Calculated properties

Task: estimate the r2SCAN result for triclinic MgGaAlSe3Te [#1].
Answer: formation energy -0.94 eV atom⁻¹

Q: What does r²SCAN-L give for MgGeTeO6 [P312]?
A: The formation energy is -1.73 eV atom⁻¹.